r²SCAN predicts that interstitial W in amorphous SiO₂ (charge +3, mean over cells' lowest sites) (remark: a learned potential made the glass) has a Bader charge of W of 2.00 e and a net spin moment of 3 μB.
r²SCAN predicts that grain-boundary diffusion of interstitial O along the Σ3 (112)[11̄0] STGB of CsCl-type RhAl (remark: not checked against measurements) has a migration barrier in the easiest direction minus the bulk's, plus the segregation energy of -0.62 eV.
HSE06-D3(BJ)//r2SCAN+rVV10 gives the reaction OH* + H2S → SH* + H2O (surface group's replacement) on hydroxylated beta-Ga₂O₃ (010) surface with 5.8 terminal and 5.8 bridging OH groups per square nanometre (1.37 nm² cell) (remark: not checked against measurements) an adsorption energy before reaction (negative if bound) of -0.59 eV, a reaction energy (from the separated reactants to the separated products) of -0.31 eV, a reaction energy (from the separated reactants to the adsorbed products, before desorption) of -0.72 eV and a desorption energy of the gaseous product of 0.41 eV.
r2SCAN on HSE06 geometries predicts that a Ga–Ga defect pair (Ga(Mg)–Ga(Mg)) in magnesium oxide [Fm3̄m] (charge -1, spin 1/2, about C2h symmetry, nucleus: O with 5 Mg at 2.01 to 2.15 Å and 1 Ga at 2.23 Å, 2.23 Å from the atom with the most spin, mean of 4 alike) (remark: this charge is never the stable one; in a test radical the isotropic part was over 25% off the all-electron value) has an isotropic ¹⁷O hyperfine coupling a of -54.7 MHz and an axial ¹⁷O hyperfine coupling b (A∥ = a + 2b) of -7.53 MHz.
r2SCAN on HSE06 geometries predicts that a Hf–Al defect pair (Hf(Zr)–Al(Zr)) in monoclinic zirconia [P2₁/c] (charge 0, spin 1/2, about C1 symmetry, nucleus: O with 1 Al at 1.85 Å and 2 Zr at 2.04 to 2.16 Å, 2.68 Å from the atom with the most spin) (remark: a lower, rearranged state exists) has a quadrupole coupling eQVzz/h of ¹⁷O of -0.78 MHz and a net spin on the atom (in its Voronoi cell) of 0.047 electrons.
HISS gives F on O's site next to interstitial H in HfZrO4 [Pc] (on the O site with 1 Hf + 2 Zr neighbours at a mean 2.11 Å, net spin 1 μB at charge -1 and 0 μB at charge -2) (remark: one charge is never the lowest (negative U); from an extrapolated curve; such values missed their lab check) a relaxation energy (charge -2, from the geometry of charge -1) of 2.40 eV.
HSE06 gives a Sn–O defect pair (Sn(C)–O(C)) in carbon [Fd3̄m] (in its lowest form at each charge) a lowest principal value of the elastic dipole (positive if it expands the crystal) (charge +1, Fermi level at the valence band top) of 34.5 eV, a middle principal value of the elastic dipole (positive if it expands the crystal) (charge +1, Fermi level at the valence band top) of 51.3 eV and a highest principal value of the elastic dipole (positive if it expands the crystal) (charge +1, Fermi level at the valence band top) of 72.5 eV.
RPBE on r2SCAN geometries gives the recoil ejection of H from the surface of Si(110), with one H on each top Si atom, then modified (added H: 6.4 per nm²) (kick along the outward normal to the H atom, which has 1 H-Si bond to the surface and is outermost, 1.25 nm² cell at 0 K) (remark: the same calculation in r2SCAN missed its lab check on differences between elements' cohesive energies) a frozen-atom removal energy (to take neutral H far away with every atom frozen) of 3.70 eV.
DD-PBE0 on HSE06 geometries gives a La–F defect pair (La(Hf)–F(O)) in hafnium oxide [Pca2₁] (charge -1, spin 1/2, on the O site with 3 Hf at a mean 2.10 Å, about C1 symmetry, nucleus: Hf with 7 O at 2.06 to 2.22 Å, 3.36 Å from the atom with the most spin) (remark: this charge is never the stable one; the electron may be partly the host's own) a net spin on the atom (in its Voronoi cell) of 0.018 electrons.
dielectric-dependent r2SCAN hybrid on r2SCAN geometries predicts that Sn_Ga substitutional defect at a 90° Shockley partial with Ga core in gallium arsenide [F4̄3m] (Burgers vector 1/6⟨112⟩, line along ⟨110⟩, glide plane (111), core structure: glide set, with the double-period reconstruction, one defect per 16.0 Å of line) (remark: the same calculation in r2SCAN missed its lab check in Si; includes the potential of a charged line, which depends on the cell) has a binding energy to the dislocation (positive if they attract, charge +1) of 0.82 eV.
RPBE on r2SCAN geometries gives Sn migration by the vacancy mechanism in MoC [P-6m2] (on C's site, paired with a vacancy of C) (remark: the same calculation in r2SCAN missed its lab check; an upper bound) an activation energy of diffusion at a fixed vacancy concentration of 2.32 eV.
r2SCAN ΔSCF gives a vacancy–Sc defect pair (V(Ga)–Sc(Ga)) in α-gallium nitride (charge -3, atom: N with 2 Ga at 1.84 Å and 1 Sc at 1.93 Å, 1.9 Å from the defect) (remark: such values missed their lab check) a core-level N 1s binding-energy shift (relative to the perfect crystal) of -2.90 eV, an initial-state part of the N 1s shift (relative to the perfect crystal) of -2.92 eV and a final-state (screening) part of the N 1s shift (relative to the perfect crystal) of 0.02 eV.
PBEsol ΔSCF on r2SCAN geometries predicts that a vacancy–Si defect pair (V(As)–Si(Al)) in zinc-blende aluminum arsenide (charge 0, atom: Al with 3 As at 2.47 to 2.52 Å, 2.1 Å from the defect) (remark: such values missed their lab check, which had only other elements; one k-point can split like atoms by about 0.3 eV) has a core-level Al 2p binding-energy shift (relative to the perfect crystal) of 0.09 eV.
r2SCAN+rVV10 gives a wurtzite Zn₀.₆₇Mg₀.₃₃O(0001) capacitor with Zr-terminated ZrB₂(0001) electrodes under short-circuit boundary conditions (8 cation planes thick, ordered alloy with zigzag chains of the rarer cation, AlB2-type ZrB2 strained to fit the film, single domain, planes counted from the interface that the polarization points away from) (remark: not checked against measurements; an interface reacted) an out-of-plane polar cation-anion offset in cation plane 7 of 0.69 Å and an out-of-plane polar cation-anion offset in cation plane 8 of -1.96 Å.
r2SCAN+rVV10 gives HBr adsorbed on unpassivated 4H-SiC(112̄0) (coverage 0.93 per nm², intact) (remark: at best metastable, as a reacted form is lower in r2SCAN+rVV10) a deformation energy of the surface of 0.08 eV, a deformation energy of the adsorbate of 0.01 eV, an interaction energy of the deformed adsorbate and surface of -0.70 eV, a nonlocal dispersion term of the adsorption energy of -0.19 eV, a zero-point energy change on adsorption of 0.05 eV and a highest harmonic wavenumber of the adsorbate of 2435 cm-1.
r²SCAN predicts that a Si–Cd defect pair (Si(Ga)–Cd(Ga)) in zinc-blende gallium phosphide (charge 0, Cs symmetry, local vibrational mode: the 2nd highest of 3) has a harmonic wavenumber of 458 cm-1, a harmonic wavenumber (64-site cell, one k-point) of 459 cm-1 and a harmonic wavenumber (³⁰Si in place of ²⁸Si at the defect's Si) of 449 cm-1.